| Formula | Case | Method | Remark | Result |
|---|---|---|---|---|
| SiO2 on Si0.75Ge0.25(110) strained to Si | Si dangling bond (backed by three Si, a centre of the Pb family) with B in place of the Si near the interface, 0.8 Å into the Si0.75Ge0.25 from interface 2 | HISS | one site in one model; not checked against measurements | passivation reaction energy (negative if exothermic) exchanging atoms with α-rhombohedral B and Si (Fermi level at mid-gap of Si0.75Ge0.25) 0.18 eV |
| B replacing the dangling-bond Si (backed by two Si and one O) near HfSiO₄ on Si(001) | distance from interface 1 0.7 Å, within Si, upper (001) face adjoining HfSiO₄ | r2SCAN | one site in one model; includes a wider rearrangement of the stack; not checked against measurements | passivation reaction energy (negative if exothermic) exchanging atoms with α-rhombohedral B and Si (Fermi level at mid-gap of Si) 1.42 eV |